In3AlAs4 (P-43m, cubic) by DFT (r2SCAN) → slope of the VB edge energy vs. temperature at T = 300 K in a fixed cell 0.15 meV/K, VBM ZPR (fixed lattice) 22 meV, VBM renormalization at 300 K without thermal expansion 56 meV
La3Cu3Sb4 (I-43d, cubic), electron transport by HSE06+SOC → Seebeck coefficient at 600 K and a carrier concentration of 1e+18 cm⁻³ -281 uV/K, Seebeck coefficient at 600 K and a carrier concentration of 1e+19 cm⁻³ -264 uV/K, Seebeck coefficient at 600 K and a carrier concentration of 1e+20 cm⁻³ -107 uV/K
MgGa (I4_1/a, tetragonal) by DFT (r2SCAN) → a-axis resistivity at 300 K 20 uOhm cm, ρ_c(300 K) 34 uOhm cm
NbNiSi (Pnma) by DFT (r2SCAN) → rms vibrational amplitude of niobium along a single axis at T = 0 K 0.033 Å, rms vibrational amplitude of nickel along a single axis at T = 0 K 0.040 Å, rms vibrational amplitude of silicon along a single axis at T = 0 K 0.044 Å